Computed values

DFT-r2SCAN gives KMgBe3F9 [No. 146] a minimum principal piezoelectric strain coefficient for a field along the polar axis of -1.0 pC/N, a highest piezoelectric coupling k² for thickness-shear vibration of 0.7 %, a largest transverse piezoelectric stress coefficient e31,f of a film clamped in plane of 0.09 C m⁻² and a highest thin-film figure of merit for energy harvesting (e31,f²/ε) of 0.2 GPa.